Crystal & Symmetry & Case & Functional & Remark & Result \\
\hline
BaAuO2 & P63/mmc & N substituting for O, substituted fraction x = 1/16 & r²SCAN+D3(BJ) & - & density of states within about 0.4 eV of the Fermi energy 1.093 states/eV per atom \\
Eu3Cu2Zn2P4 & P-3m1 & neutral antisite P on the Zn sublattice, supercell of 33 atoms & HSE12s & - & density of states within about 0.4 eV of the Fermi energy 0.145 states/eV per atom; spin polarisation near the Fermi level 31.62 %; total magnetization of the cell 62.16 Bohr magnetons; largest atomic spin magnetic moment 6.953 Bohr magnetons \\
TiGaO3 & R3c & - & LAK & - & density of states within about 0.4 eV of the Fermi energy 0.556 states/eV per atom; spin polarisation near the Fermi level 99.82 %; largest atomic spin magnetic moment 0.895 Bohr magnetons \\
Ti4GeSb7 & Pm & - & HSE06 & - & density of states within about 0.4 eV of the Fermi energy 0.288 states/eV per atom \\
D019 Fe3Ga & P63/mmc & Mg substituting for Fe, substituted fraction x = 1/18 & HISS & - & density of states within about 0.4 eV of the Fermi energy 0.279 states/eV per atom; spin polarisation near the Fermi level -20.11 %; total magnetization of the cell 47.61 Bohr magnetons; largest atomic spin magnetic moment 3.038 Bohr magnetons \\
Sr2Au2Al & Fdd2 & neutral Al-on-Au antisite, 30-atom cell & SOGGA & - & density of states within about 0.4 eV of the Fermi energy 0.575 states/eV per atom \\
CaNi3Si2 & P6/mmm & - & LDA & - & density of states within about 0.4 eV of the Fermi energy 0.562 states/eV per atom \\
BaAgO2 & P4/mmm & neutral Ag vacancy, supercell of 32 atoms & WC & - & density of states within about 0.4 eV of the Fermi energy 0.618 states/eV per atom \\
Pt2NiGa & P4/mmm & Pd substituting for Pt, substituted fraction x = 1/16 & r2SCAN & - & density of states within about 0.4 eV of the Fermi energy 0.543 states/eV per atom; spin polarisation near the Fermi level -47.63 %; total magnetization of the cell 7.23 Bohr magnetons; largest atomic spin magnetic moment 0.721 Bohr magnetons \\
SrHfB2C2 & P-3m1 & - & WC & - & density of states within about 0.4 eV of the Fermi energy 0.183 states/eV per atom \\
W2RuCuAl4 & Pmm2 & neutral Cu vacancy, supercell of 32 atoms & PBEsol & - & density of states within about 0.4 eV of the Fermi energy 0.551 states/eV per atom \\
Ba2AgZn3Sb4 & C222 & Au substituting for Zn (4-fold site), substituted fraction x = 1/9 & rMS-RPBEl & - & density of states within about 0.4 eV of the Fermi energy 0.232 states/eV per atom \\
Ba2CuSn3 & Fmmm & - & optB88-vdW & - & density of states within about 0.4 eV of the Fermi energy 0.371 states/eV per atom \\
Sr4Fe4O11 & Cmmm & F substituting for O (site 1 of 3), substituted fraction x = 1/22 & HSE06 & not the ground state & density of states within about 0.4 eV of the Fermi energy 0.004 states/eV per atom; total magnetization of the cell 35 Bohr magnetons; largest atomic spin magnetic moment 4.093 Bohr magnetons \\
BaZnIn3 & I4mm & Mg substituting for Zn, substituted fraction x = 1/5 & HISS & - & density of states within about 0.4 eV of the Fermi energy 0.276 states/eV per atom \\
CoPt2Ni9 & P-3m1 & - & PBEsol & - & density of states within about 0.4 eV of the Fermi energy 1.436 states/eV per atom; spin polarisation near the Fermi level -58.38 %; G_VRH 104.6 GPa; polycrystalline Young's modulus (Hill) 273.8 GPa; maximum phonon frequency at Γ (simulation cell) 287.5 1/cm; largest atomic spin magnetic moment 1.881 Bohr magnetons \\